First-principles data

* SnSi<sub>2</sub> (space group P3m1, no. 156), (0001)-plane biaxial strain: -1.2%: DFT-PBE strain normal to the (0001) plane 0.545 %
* RuCo5 (space group P-3m1), -3.6% biaxial strain in the (0001) plane: DFT-PBE strain normal to the (0001) plane 2.313 %
* rhombohedral barium titanate, (0001)-plane biaxial strain: -2.4%: DFT-PBE strain normal to the (0001) plane 0.768 %
* MgZnGe<sub>2</sub>O<sub>6</sub> (space group R3, no. 146), (0001)-plane biaxial strain: -2%: DFT-PBEsol strain normal to the (0001) plane 1.388 %
* lanthanum lutetium oxide (LaLuO<sub>3</sub>) (space group P3m1, no. 156), (0001)-plane biaxial strain: +1%: DFT-PBEsol strain normal to the (0001) plane -1.202 %
* trigonal yttrium oxyfluoride, (0001)-plane biaxial strain: -1.2%: DFT-PBEsol strain normal to the (0001) plane 1.198 %
* PbSi<sub>4</sub>C<sub>2</sub>Ge<sub>3</sub> (space group R3m, no. 160), (0001)-plane biaxial strain: -2.4%: rev-vdW-DF2 strain normal to the (0001) plane 1.115 %
* InGaAlP<sub>3</sub> (space group P3m1, no. 156), (0001)-plane biaxial strain: +2%: DFT-PBEsol strain normal to the (0001) plane -1.034 %
* hcp titanium, (0001)-plane biaxial strain: +1%: DFT-PBE strain normal to the (0001) plane -0.857 %
* cinnabar-type cadmium telluride (space group P3<sub>1</sub>21, no. 152), (0001)-plane biaxial strain: +0.75%: DFT-PBE strain normal to the (0001) plane -0.791 %
* In<sub>3</sub>GaTe<sub>2</sub>Se<sub>2</sub> (space group P3m1, no. 156), (0001)-plane biaxial strain: +0.5%: PBE+D3(BJ) strain normal to the (0001) plane -0.371 %
* rhombohedral antimony, (0001)-plane biaxial strain: -2%: DFT-PBE strain normal to the (0001) plane 2.725 %
* Mg<sub>4</sub>GeSiO<sub>8</sub> (space group P3m1, no. 156), (0001)-plane biaxial strain: -1.5%: DFT-PBE strain normal to the (0001) plane 0.548 %
* β-silicon nitride, (0001)-plane biaxial strain: -1.6%: DFT-PBEsol strain normal to the (0001) plane 0.749 %
* TiCo<sub>6</sub>Ge<sub>3</sub>Si<sub>3</sub> (space group P3m1, no. 156), (0001)-plane biaxial strain: -1%: DFT-PBE strain normal to the (0001) plane 0.576 %
* WMoS<sub>3</sub>Te (space group P3m1, no. 156), (0001)-plane biaxial strain: -1.5%: PBE+D3(BJ) strain normal to the (0001) plane 0.530 %